Computed values

Formula, Symmetry, Method, Remark, net magnetization [μ_B/atom]
RbNb3Mo2O14, P-3m1, HSE06, -, 0.00
LiMg6InS8, Fm-3m, r2SCAN, -, 0.00
tetragonal MgLiSbO₄, "I4̄, #82", r²SCAN0, -, 0.00
Sr7RuBi2, Cmc21, r²SCAN+rVV10, the magnetic order is undecided, 0.01
rhombohedral Ti₂HfMg₂CN₄, "R3m, #160", PBEsol, -, 0.00
Tl4Al6SiS13, I-4c2, r2SCAN, -, 0.00
DyRuSi2, Immm, r2SCAN, 4f moments left out, 0.00
trigonal Zn₂Mg₂Ba₂B₃As₄N₃, "P321, #150", r2SCAN, -, 0.00
TiNb10VB24, P-6m2, r2SCAN, -, 0.00
trigonal ZnPbO₂, "P3₁21, #152", r2SCAN, -, 0.00
Li3Nb6O11, P-3m1, r2SCAN, the magnetic order is undecided, 0.15
Er2TeSe2, Immm, r²SCAN+rVV10, 4f moments left out, 0.00